Calculated properties

formula, case, functional, remark, site-averaged absolute value of C_Q for ¹⁷O (all O sites) [MHz], "mean abs(C_Q) of ¹⁷O (93 sites, O–metal CN = 3) [MHz]", "mean abs(C_Q) of ¹⁷O (8 sites, O–metal CN = 4) [MHz]"
a-GaZnO (Ga:Zn = 5:1), "102 O atoms, defect-free, melt-quenched sample 6", r²SCAN with semicore states, such values missed their lab check; a learned potential made the glass, 5.15, 5.29, 3.32